Calculated properties

aluminium chloride, freestanding sheet
functional: GGA-PBE
lowest q = 0 optical phonon frequency ν_opt (minus sign if imaginary): 105.9 cm-1